{"compound": "Hf4C3N", "space_group": "Pm-3m", "method": "PET-OMat-S (machine-learned potential)", "shear modulus (Hill average) [GPa]": 183.8, "Young's modulus (Hill average) [GPa]": 441.5, "elastic constant C11 [GPa]": 523.2, "elastic constant C12 [GPa]": 107.5, "elastic constant C44 [GPa]": 169.3}
{"compound": "Fe3Ag", "space_group": "Pm-3m", "method": "PET-OMat-S (machine-learned potential)", "shear modulus (Hill average) [GPa]": 29.34, "Young's modulus (Hill average) [GPa]": 81.73, "elastic constant C11 [GPa]": 136.0, "elastic constant C12 [GPa]": 122.4, "elastic constant C44 [GPa]": 68.62, "Poisson's ratio (Hill average)": 0.393}